Formula; Case; Theory; Remark; Quadrupole coupling C_Q of ¹⁷O [MHz]
Ga2O3 with an amorphous structure; "O atom (bonded to 3 Ga; 3.64 Å from the defect) at interstitial H (charge -1; as H on metal; nearest metals Ga at 1.7 Å, Ga at 1.8 Å, Ga at 2.6 Å, Ga at 2.9 Å and Ga at 3.2 Å)"; LAK on r2SCAN geometries; "such values missed their lab check; a learned potential made the glass; usually not the lowest form at this charge"; 3.16